Relaxed structures from a DFT study of N on O's site near the interface of SiO2 on Si3N4

They can include metastable forms and reference structures, such as a clean host or a free molecule. Learned potentials proposed many of the starting structures, and made any amorphous part.

A periodic cell (H11N82O74Si97, net moment 1 μB), relaxed in r2SCAN:
264
Lattice="11.3 0 0 0 11.3 0 0.0291 0.0511 25.4063" pbc="T T T"
O 6.305 10.148 0.141
Si 6.872 8.627 0.239
N 1.804 6.483 0.331
Si 3.214 9.738 0.307
O 10.512 10.59 0.314
O 9.002 5.904 0.365
N 10.72 7.869 0.421
Si 9.624 2.247 0.672
O 4.962 5.893 0.742
N 4.19 8.37 0.812
O 11.084 2.934 0.907
N 1.675 9.275 0.872
Si 1.149 2 1.037
Si 6.124 4.795 1.081
N 3.779 11.15 1.091
N 8.305 3.098 1.289
Si 3.496 3.826 1.306
Si 5.512 10.919 1.285
Si 10.015 6.619 1.404
N 6.267 1.047 1.625
O 2.555 2.54 1.623
N 9.262 0.864 1.816
N 5.098 3.529 1.774
N 6.622 7.953 1.819
Si 1.536 6.128 1.948
Si 10.623 11.124 1.879
N 11.21 5.506 1.99
Si 7.78 1.597 2.078
N 0.679 0.881 2.214
N 2.721 4.956 2.328
N 7.113 5.288 2.424
Si 5.031 8.418 2.373
Si 1.307 9.19 2.57
Si 5.527 2.161 2.744
Si 8.042 3.897 2.799
N 5.211 10.056 2.802
N 9.155 7.112 2.896
H 10.27 9.051 2.945
N 10.983 9.768 2.85
Si 3.76 11.019 2.888
Si 7.399 6.927 2.95
N 1.482 7.539 3.067
N 7.091 2.546 3.421
Si 10.988 4.615 3.444
H 3.622 6.89 3.469
N 2.386 10.18 3.51
N 4.306 1.266 3.639
N 0.886 3.423 3.732
N 9.499 3.848 3.732
N 4.407 7.484 3.686
Si 0.709 1.694 3.826
Si 2.392 4.242 3.844
H 9.722 1.858 4.089
N 10.465 1.278 4.445
Si 9.663 6.718 4.534
N 11.167 5.994 4.635
N 6.83 7.379 4.58
N 2.424 5.667 4.73
Si 1.348 6.917 4.717
N 1.956 1.138 4.905
N 3.436 3.521 4.995
Si 3.522 1.858 5.112
N 8.444 5.55 5.114
Si 1.893 10.71 5.096
H 7.424 2.454 5.207
Si 5.246 7.205 5.158
Si 9.039 4.015 5.454
N 0.327 10.401 5.67
Si 10.283 0.304 5.778
N 9.272 7.774 5.85
Si 7.791 6.84 5.924
N 8.074 2.704 5.964
Si 3.311 4.984 5.962
N 4.872 5.661 6.022
N 1.853 7.696 6.21
N 3.076 10.138 6.236
N 8.92 10.677 6.275
H 10.873 4.981 6.366
H 5.557 10.672 6.413
N 5.067 8.27 6.556
N 4.176 1.529 6.689
N 10.187 4.291 6.651
Si 3.356 8.518 6.796
Si 9.297 9.079 6.898
Si 4.286 11.125 6.968
N 10.742 0.849 7.31
N 2.281 5.164 7.374
Si 5.797 5.266 7.436
N 7.009 6.549 7.402
Si 0.363 10.635 7.377
Si 7.474 2.483 7.553
N 6.068 3.538 7.652
Si 1.826 6.789 7.741
N 7.7 9.156 7.753
Si 7.987 10.893 7.754
N 6.802 0.865 7.92
Si 6.332 8.131 7.858
N 10.764 9.284 7.955
Si 4.678 2.546 8.092
N 1.636 0.201 8.151
Si 10.258 3.791 8.245
N 0.592 3.152 8.276
N 3.166 7.685 8.325
Si 0.535 1.488 8.412
N 8.932 2.711 8.511
Si 1.961 4.059 8.636
N 4.223 10.836 8.698
N 3.271 3.085 8.889
N 4.906 5.539 8.854
N 0.583 6.947 8.946
Si 5.669 0.367 9.24
N 8.884 11.166 9.195
Si 0.24 8.603 9.306
Si 4.297 7.012 9.445
Si 2.602 10.96 9.44
N 5.618 8.144 9.47
Si 9.408 1.465 9.6
N 10.221 4.854 9.592
H 5.276 4.98 9.615
N 5.104 1.856 9.715
N 1.698 9.542 9.876
N 11.092 1.268 9.977
H 9.371 4.825 10.135
N 1.708 4.825 10.171
Si 0.245 5.736 10.21
N 6.473 10.645 10.303
Si 3.574 2.293 10.425
N 2.421 0.987 10.677
Si 8.058 11.176 10.684
Si 5.865 9.138 10.848
N 10.9 8.686 10.896
N 8.439 1.579 10.995
N 3.86 6.496 11.04
H 8.791 7.049 11.052
Si 0.654 0.862 11.381
Si 2.926 5.02 11.358
Si 1.172 9.212 11.474
N 3.676 3.477 11.718
N 11.163 6.249 11.845
Si 9.97 7.542 11.776
O 7.038 8.741 11.939
N 4.462 9.184 11.915
N 8.707 10.753 12.242
Si 3.761 7.644 12.321
N 0.946 10.677 12.286
N 2.032 8.012 12.409
Si 9.084 1.168 12.505
N 10.785 1.599 12.605
O 2.23 5.412 12.788
O 5.617 4.749 12.932
Si 1.147 6.61 12.943
Si 7.433 9.942 13.01
N 6.087 11.072 13.04
Si 4.539 3.546 13.259
N 9.621 8.167 13.332
Si 4.606 10.256 13.32
H 10.19 8.986 13.526
O 3.259 11.142 13.534
O 5.421 2.253 13.604
O 8.051 1.631 13.697
N 4.658 7.059 13.756
Si 1.697 10.752 13.812
Si 6.015 5.971 13.917
O 7.465 6.759 13.903
Si 6.512 1.149 13.972
Si 0.122 1.898 14.14
O 1.221 3.074 14.173
O 0.832 6.876 14.524
Si 8.42 7.952 14.532
O 0.904 0.565 14.64
O 3.616 3.757 14.624
O 1.52 9.425 14.688
N 7.569 9.449 14.659
N 4.843 9.555 14.904
O 10.279 2.228 15.213
Si 4.517 7.925 15.248
O 6.197 5.168 15.327
Si 2.259 3.293 15.415
O 6.388 0.535 15.486
Si 1.529 8.017 15.464
Si 6.283 10.193 15.642
O 3.05 7.625 15.84
O 9.125 7.78 15.975
O 2.435 1.873 16.238
O 5.638 7.412 16.332
O 1.526 4.36 16.451
Si 6.335 5.98 16.716
Si 10.25 2.009 16.808
O 10.5 5.786 16.819
O 0.811 8.234 16.887
O 8.752 1.565 17.148
Si 9.309 6.793 17.239
O 0.087 0.967 17.263
O 7.829 6.107 17.337
O 6.159 9.956 17.252
Si 1.695 0.898 17.364
Si 0.216 4.672 17.405
O 1.971 10.575 17.474
O 10.593 3.368 17.582
O 5.471 5.148 17.758
Si 1.214 9.258 18.096
O 4.686 2.797 18.352
Si 7.975 1.795 18.537
O 7.279 3.26 18.588
Si 5.836 10.774 18.621
O 6.838 0.707 18.702
O 2.263 1.578 18.726
Si 5.8 3.915 18.734
O 9.682 7.506 18.663
O 11.09 9.716 18.727
O 4.379 0.166 18.755
O 0.605 5.137 18.891
Si 3.831 1.651 19.119
O 2.087 8.405 19.193
Si 9.985 8.85 19.541
O 9.058 1.496 19.693
O 8.563 9.576 19.768
O 6.033 9.844 19.94
O 5.725 4.61 20.186
O 3.837 6.573 20.205
Si 0.738 4.984 20.494
Si 2.505 7.48 20.48
O 3.935 2.128 20.658
O 1.83 3.81 20.71
O 1.321 6.445 20.946
Si 7.375 9.843 20.855
O 10.617 8.752 21.047
Si 4.828 5.614 21.083
Si 8.97 0.996 21.23
O 10.653 4.557 21.284
Si 3.125 3.245 21.499
O 7.669 11.328 21.489
O 10.243 0.072 21.597
O 2.882 8.473 21.715
O 8.949 2.418 22.014
O 3.962 4.556 21.964
O 5.793 6.53 21.978
O 7.278 8.708 22.008
Si 10.841 9.968 22.13
Si 10.036 3.553 22.446
O 1.119 10.281 22.367
O 2.639 2.433 22.783
Si 6.814 7.4 22.871
O 11.272 2.667 22.973
Si 2.187 9.218 22.96
O 8.095 6.483 23.276
O 10.119 9.47 23.485
Si 1.392 2.889 23.67
O 9.334 4.324 23.692
O 1.439 4.561 23.834
O 1.262 8.162 23.781
O 3.652 6.62 23.968
O 3.221 9.835 24.061
Si 8.333 5.36 24.435
N 6.114 7.79 24.388
Si 2.565 5.519 24.558
H 9.513 1.813 24.708
O 1.486 1.815 24.883
O 6.922 4.763 25.019
N 3.525 4.216 25.062
Si 4.693 7.186 25.112
Si 9.962 9.272 25.078
Si 1.076 7.997 25.375
O 8.444 8.889 25.355

A periodic cell (H11N82O74Si97, charge +1), relaxed in r2SCAN:
264
Lattice="11.3 0 0 0 11.3 0 0.0291 0.0511 25.4063" pbc="T T T"
O 6.314 10.147 0.138
Si 6.882 8.627 0.229
N 1.817 6.478 0.323
Si 3.211 9.736 0.295
O 10.523 10.584 0.312
O 8.987 5.902 0.381
N 10.727 7.864 0.42
Si 9.645 2.239 0.661
O 4.981 5.936 0.785
N 4.198 8.378 0.805
O 11.092 2.935 0.933
N 1.678 9.268 0.869
Si 1.164 2.004 1.05
Si 6.105 4.797 1.074
N 3.777 11.146 1.093
N 8.311 3.081 1.262
Si 3.479 3.81 1.283
Si 5.51 10.915 1.271
Si 10.022 6.615 1.393
N 6.259 1.044 1.611
O 2.558 2.522 1.694
N 9.268 0.856 1.824
N 5.089 3.53 1.777
N 6.63 7.958 1.828
Si 1.548 6.125 1.934
Si 10.63 11.114 1.87
N 11.217 5.513 1.989
Si 7.778 1.584 2.05
N 0.675 0.879 2.222
N 2.722 4.949 2.325
N 7.109 5.273 2.426
Si 5.029 8.412 2.361
Si 1.313 9.185 2.562
Si 5.526 2.158 2.735
Si 8.043 3.879 2.76
N 5.211 10.051 2.794
Si 7.408 6.908 2.93
N 9.157 7.09 2.913
H 10.277 9.043 2.928
N 10.988 9.763 2.854
Si 3.762 11.02 2.886
N 1.496 7.537 3.062
N 7.099 2.536 3.402
Si 10.991 4.623 3.434
H 3.655 6.858 3.454
N 2.39 10.177 3.508
N 4.317 1.256 3.645
N 0.879 3.432 3.749
N 9.486 3.872 3.712
N 4.423 7.471 3.685
Si 0.708 1.701 3.821
Si 2.395 4.238 3.834
H 9.687 1.713 3.971
N 10.464 1.301 4.459
Si 9.686 6.734 4.547
N 11.18 5.998 4.644
N 6.851 7.292 4.595
N 2.436 5.665 4.728
Si 1.365 6.919 4.704
N 1.953 1.14 4.906
N 3.435 3.515 4.995
Si 3.524 1.853 5.107
Si 1.893 10.713 5.086
H 7.407 2.43 5.196
N 8.512 5.542 5.223
Si 5.246 7.163 5.155
Si 9.048 3.949 5.418
N 0.329 10.399 5.67
Si 10.284 0.303 5.772
N 9.272 7.795 5.855
N 8.055 2.683 5.955
Si 3.307 4.971 5.96
N 4.87 5.65 6.037
Si 7.812 6.845 5.969
N 1.86 7.7 6.201
N 3.078 10.144 6.233
H 10.926 4.901 6.302
N 8.919 10.688 6.282
H 5.554 10.649 6.437
N 5.071 8.247 6.548
N 10.228 4.226 6.607
N 4.18 1.527 6.688
Si 3.351 8.526 6.781
Si 9.304 9.096 6.909
Si 4.283 11.128 6.978
N 10.75 0.861 7.296
N 2.273 5.169 7.37
N 7.008 6.551 7.428
Si 0.372 10.642 7.372
Si 5.795 5.263 7.456
Si 7.46 2.482 7.55
N 6.061 3.538 7.654
Si 1.824 6.798 7.732
N 7.702 9.163 7.757
Si 7.984 10.902 7.762
N 6.797 0.868 7.926
Si 6.341 8.135 7.884
N 10.764 9.3 7.958
Si 4.667 2.545 8.093
N 1.636 0.211 8.155
Si 10.236 3.806 8.245
N 0.569 3.17 8.275
N 3.174 7.692 8.315
Si 0.529 1.492 8.411
N 8.92 2.726 8.504
Si 1.96 4.076 8.641
N 4.217 10.84 8.704
N 3.254 3.083 8.883
N 4.896 5.542 8.863
N 0.587 6.96 8.936
N 8.885 11.185 9.198
Si 5.661 0.372 9.25
Si 0.241 8.614 9.309
Si 2.6 10.971 9.448
Si 4.295 7.018 9.458
N 5.615 8.15 9.478
Si 9.396 1.488 9.61
N 10.202 4.894 9.56
H 5.251 4.976 9.628
N 5.093 1.862 9.714
N 1.702 9.544 9.872
N 11.09 1.294 9.972
H 9.347 4.883 10.1
N 1.693 4.83 10.169
Si 0.239 5.755 10.205
N 6.475 10.649 10.298
Si 3.565 2.302 10.433
N 2.41 0.998 10.677
Si 8.054 11.188 10.695
N 10.9 8.695 10.892
Si 5.863 9.148 10.864
N 8.432 1.594 10.998
N 3.845 6.502 11.04
H 8.785 7.068 11.039
Si 0.646 0.874 11.393
Si 2.914 5.025 11.366
Si 1.171 9.217 11.478
N 3.666 3.485 11.717
N 11.153 6.262 11.834
Si 9.959 7.556 11.776
O 7.043 8.752 11.939
N 4.457 9.19 11.915
N 8.706 10.767 12.245
Si 3.757 7.65 12.33
N 0.945 10.685 12.28
N 2.025 8.014 12.403
Si 9.079 1.183 12.515
N 10.783 1.614 12.602
O 2.211 5.414 12.787
O 5.604 4.757 12.927
Si 1.135 6.618 12.946
Si 7.434 9.949 13.02
N 6.086 11.078 13.036
Si 4.532 3.553 13.269
N 9.611 8.176 13.329
Si 4.605 10.263 13.329
H 10.197 8.978 13.543
O 3.255 11.146 13.527
O 5.412 2.255 13.596
O 8.042 1.644 13.696
N 4.651 7.065 13.754
Si 1.695 10.758 13.815
Si 6.01 5.976 13.917
O 7.457 6.768 13.892
Si 6.504 1.155 13.976
Si 0.118 1.908 14.147
O 1.215 3.083 14.179
O 0.818 6.886 14.52
Si 8.413 7.952 14.536
O 0.896 0.569 14.632
O 3.607 3.763 14.624
O 1.515 9.425 14.676
N 7.566 9.453 14.663
N 4.842 9.559 14.905
O 10.265 2.221 15.211
O 6.195 5.17 15.322
Si 4.511 7.929 15.252
Si 2.253 3.297 15.426
O 6.381 0.537 15.485
Si 1.52 8.022 15.468
Si 6.28 10.196 15.653
O 3.041 7.626 15.832
O 9.126 7.776 15.969
O 2.431 1.871 16.234
O 5.636 7.412 16.326
O 1.522 4.362 16.46
Si 6.331 5.979 16.717
Si 10.242 2.005 16.811
O 10.5 5.788 16.82
O 0.804 8.242 16.887
O 8.749 1.553 17.154
Si 9.308 6.793 17.24
O 0.087 0.967 17.257
O 7.826 6.11 17.332
O 6.155 9.957 17.258
Si 1.693 0.899 17.369
Si 0.209 4.671 17.415
O 1.971 10.575 17.471
O 10.584 3.367 17.577
O 5.464 5.146 17.751
Si 1.214 9.261 18.1
O 4.683 2.795 18.348
Si 7.971 1.796 18.542
O 7.276 3.26 18.576
Si 5.832 10.774 18.631
O 6.835 0.706 18.711
O 2.261 1.58 18.727
Si 5.797 3.913 18.729
O 9.678 7.511 18.659
O 11.09 9.72 18.73
O 4.375 0.164 18.757
O 0.589 5.132 18.903
Si 3.83 1.651 19.12
O 2.089 8.404 19.19
Si 9.983 8.852 19.54
O 9.051 1.509 19.702
O 8.562 9.581 19.769
O 6.032 9.843 19.949
O 5.728 4.61 20.18
O 3.843 6.573 20.203
Si 0.742 4.982 20.504
Si 2.51 7.477 20.475
O 3.941 2.127 20.658
O 1.838 3.811 20.708
O 1.325 6.446 20.946
Si 7.377 9.847 20.859
O 10.616 8.749 21.046
Si 4.832 5.611 21.079
Si 8.971 0.999 21.236
O 10.663 4.552 21.307
Si 3.131 3.244 21.499
O 7.672 11.329 21.497
O 10.245 0.072 21.596
O 2.889 8.473 21.71
O 8.964 2.412 22.036
O 3.97 4.555 21.965
O 5.799 6.526 21.978
O 7.286 8.709 22.014
Si 10.842 9.968 22.122
O 1.118 10.281 22.365
Si 10.052 3.546 22.468
O 2.644 2.43 22.782
Si 6.821 7.396 22.863
Si 2.189 9.219 22.948
O 11.284 2.668 23.016
O 8.099 6.48 23.284
O 10.12 9.467 23.482
Si 1.421 2.915 23.683
O 9.336 4.313 23.718
O 1.433 4.597 23.787
O 1.266 8.163 23.776
O 3.67 6.607 23.972
O 3.222 9.836 24.056
Si 8.33 5.354 24.438
N 6.126 7.786 24.389
Si 2.588 5.491 24.554
H 9.552 1.782 24.707
O 1.512 1.838 24.904
O 6.913 4.764 25.025
N 3.48 4.173 25.068
Si 4.701 7.183 25.107
Si 9.971 9.267 25.069
Si 1.084 7.984 25.363
O 8.457 8.891 25.379

A periodic cell (H11N82O74Si97, net moment 1 μB), relaxed in r2SCAN:
264
Lattice="11.3 0 0 0 11.3 0 0.0291 0.0511 25.4063" pbc="T T T"
O 6.29 10.13 0.135
Si 6.862 8.612 0.219
N 1.779 6.517 0.293
Si 3.199 9.733 0.3
O 10.468 10.583 0.333
O 8.934 5.925 0.402
N 10.692 7.88 0.407
Si 9.665 2.211 0.667
O 4.897 5.883 0.736
N 4.174 8.363 0.814
N 1.651 9.295 0.866
O 11.117 2.872 0.956
Si 6.036 4.777 1.036
Si 1.19 1.912 1.071
N 3.768 11.134 1.102
N 8.316 3.062 1.23
Si 3.345 3.758 1.221
Si 5.495 10.895 1.275
Si 10.007 6.619 1.38
N 6.241 1.032 1.581
N 5.001 3.485 1.637
O 2.518 2.481 1.843
N 6.623 7.949 1.817
N 9.246 0.845 1.88
Si 1.541 6.127 1.896
Si 10.598 11.088 1.893
Si 7.75 1.582 2.029
N 11.202 5.516 1.963
N 0.638 0.836 2.272
N 2.712 4.954 2.293
N 7.051 5.253 2.393
Si 5.022 8.404 2.357
Si 1.3 9.186 2.56
Si 5.473 2.162 2.665
Si 8.009 3.874 2.705
N 5.209 10.036 2.806
Si 7.383 6.88 2.901
N 9.133 7.06 2.916
H 10.266 8.996 2.907
N 10.962 9.733 2.869
Si 3.757 11.002 2.888
N 1.488 7.534 3.039
N 7.042 2.561 3.352
Si 10.973 4.63 3.407
H 3.688 6.808 3.439
N 2.38 10.167 3.516
N 4.315 1.242 3.636
N 9.447 3.902 3.671
N 4.431 7.451 3.68
H 9.687 1.464 3.817
Si 0.685 1.711 3.833
N 0.848 3.447 3.768
Si 2.384 4.232 3.795
N 10.429 1.362 4.497
Si 9.687 6.747 4.542
N 11.174 6.005 4.629
N 6.862 7.212 4.591
N 2.43 5.658 4.701
Si 1.37 6.918 4.677
N 1.938 1.146 4.911
N 3.428 3.513 4.961
Si 3.517 1.852 5.085
Si 1.881 10.716 5.085
H 7.357 2.406 5.174
Si 5.245 7.145 5.156
N 8.546 5.516 5.291
Si 9.034 3.878 5.364
N 0.317 10.402 5.673
Si 10.274 0.309 5.774
N 8.011 2.659 5.929
Si 3.294 4.962 5.933
N 9.261 7.79 5.86
N 4.857 5.637 6.035
Si 7.808 6.839 5.987
H 10.914 4.874 6.234
N 1.863 7.699 6.176
N 3.067 10.147 6.233
N 8.907 10.686 6.274
H 5.542 10.667 6.431
N 5.081 8.257 6.523
N 10.195 4.23 6.568
N 4.165 1.536 6.678
Si 3.36 8.522 6.761
Si 9.297 9.101 6.909
Si 4.269 11.136 6.97
N 10.732 0.862 7.3
N 2.264 5.168 7.349
N 6.993 6.55 7.435
Si 0.361 10.649 7.372
Si 7.437 2.478 7.537
Si 5.774 5.261 7.454
N 6.046 3.538 7.654
Si 1.826 6.802 7.71
N 7.693 9.162 7.755
Si 7.971 10.903 7.755
N 6.782 0.869 7.92
Si 6.318 8.143 7.864
N 10.756 9.302 7.954
Si 4.647 2.546 8.083
N 1.625 0.224 8.151
N 0.55 3.184 8.231
Si 10.222 3.811 8.226
N 3.171 7.692 8.295
Si 0.518 1.506 8.4
N 8.907 2.73 8.48
Si 1.941 4.079 8.617
N 4.205 10.849 8.699
N 3.231 3.081 8.874
N 4.882 5.54 8.866
N 0.588 6.966 8.922
Si 5.647 0.379 9.244
N 8.874 11.189 9.19
Si 0.242 8.618 9.299
Si 4.279 7.025 9.443
Si 2.588 10.976 9.442
N 10.188 4.908 9.532
N 5.601 8.158 9.468
Si 9.393 1.49 9.591
H 5.249 4.987 9.633
N 5.077 1.87 9.708
N 1.693 9.552 9.867
N 11.084 1.316 9.968
H 9.326 4.916 10.058
N 1.677 4.827 10.154
Si 0.23 5.763 10.185
N 6.463 10.659 10.295
Si 3.549 2.306 10.424
N 2.401 1.001 10.677
Si 8.045 11.199 10.685
N 10.89 8.699 10.881
Si 5.856 9.154 10.853
N 8.429 1.605 10.984
N 3.828 6.509 11.03
H 8.776 7.073 11.027
Si 0.635 0.884 11.386
Si 2.898 5.03 11.35
Si 1.159 9.227 11.468
N 3.647 3.489 11.711
N 11.143 6.264 11.819
Si 9.952 7.561 11.76
O 7.038 8.763 11.93
N 4.454 9.192 11.914
N 8.696 10.782 12.239
Si 3.745 7.655 12.32
N 0.93 10.691 12.276
N 2.013 8.022 12.398
Si 9.069 1.198 12.504
N 10.774 1.623 12.605
O 2.197 5.418 12.774
O 5.584 4.757 12.922
Si 1.123 6.623 12.935
Si 7.431 9.957 13.015
N 6.08 11.083 13.034
Si 4.507 3.556 13.266
N 9.605 8.181 13.314
Si 4.605 10.261 13.329
H 10.188 8.986 13.525
O 3.251 11.135 13.523
O 5.387 2.257 13.599
O 8.021 1.667 13.676
N 4.646 7.072 13.745
Si 1.689 10.756 13.806
Si 6.004 5.98 13.903
O 7.45 6.774 13.868
Si 6.492 1.164 13.969
Si 0.101 1.902 14.158
O 1.166 3.106 14.23
O 0.811 6.888 14.513
Si 8.41 7.951 14.524
O 0.915 0.581 14.624
O 3.579 3.767 14.621
O 1.497 9.428 14.674
N 7.569 9.457 14.66
N 4.849 9.565 14.912
O 10.229 2.146 15.218
Si 4.512 7.933 15.246
O 6.204 5.177 15.305
O 6.386 0.545 15.48
Si 2.237 3.304 15.455
Si 1.514 8.023 15.464
Si 6.289 10.204 15.663
O 3.04 7.631 15.816
O 9.126 7.749 15.951
O 2.441 1.874 16.247
O 5.636 7.414 16.319
O 1.529 4.363 16.507
Si 6.328 5.976 16.707
Si 10.248 1.969 16.825
O 10.51 5.787 16.856
O 0.818 8.239 16.892
O 8.778 1.486 17.217
Si 9.306 6.787 17.244
O 0.115 0.96 17.272
O 7.818 6.109 17.331
O 6.186 9.98 17.273
Si 1.721 0.893 17.386
O 10.564 3.356 17.545
Si 0.205 4.657 17.463
O 1.994 10.568 17.469
O 5.443 5.129 17.712
Si 1.245 9.253 18.108
O 4.685 2.795 18.385
O 7.281 3.27 18.507
Si 7.988 1.815 18.582
O 2.284 1.561 18.748
Si 5.806 3.919 18.711
O 9.662 7.526 18.651
O 11.122 9.704 18.746
Si 5.865 10.785 18.662
O 4.401 0.16 18.768
O 6.859 0.72 18.769
O 0.551 5.067 18.964
Si 3.849 1.641 19.165
O 2.142 8.407 19.184
Si 10.004 8.844 19.553
O 9.035 1.63 19.786
O 8.595 9.592 19.795
O 6.077 9.867 19.986
O 5.807 4.65 20.142
O 3.872 6.551 20.194
Si 2.545 7.462 20.471
Si 0.809 4.945 20.571
O 3.973 2.082 20.704
O 1.964 3.817 20.659
O 1.344 6.457 20.903
Si 7.425 9.876 20.9
Si 4.883 5.606 21.067
O 10.641 8.705 21.052
Si 9.066 1.019 21.286
O 10.764 4.467 21.385
O 7.755 0.05 21.544
Si 3.185 3.233 21.547
O 10.326 11.33 21.492
O 2.93 8.447 21.716
O 5.831 6.56 21.945
O 4.099 4.516 21.964
O 7.313 8.739 22.054
Si 10.892 9.95 22.098
O 9.218 2.336 22.2
O 1.167 10.263 22.32
Si 10.241 3.538 22.649
O 2.703 2.463 22.841
Si 6.827 7.41 22.873
Si 2.219 9.207 22.94
O 1.508 4.885 23.331
O 8.098 6.489 23.296
O 0.157 2.85 23.413
O 10.145 9.514 23.469
O 9.339 4.327 23.767
O 1.253 8.19 23.767
Si 1.715 3.112 23.951
O 3.675 6.581 23.965
O 3.24 9.816 24.06
Si 8.312 5.355 24.446
Si 2.455 5.561 24.434
N 6.101 7.77 24.391
H 9.55 1.708 24.736
O 1.626 1.713 24.972
O 6.886 4.761 25.009
Si 9.942 9.28 25.047
N 2.847 4.035 25.073
Si 4.67 7.169 25.105
O 8.425 8.891 25.308
Si 1.052 8.02 25.355
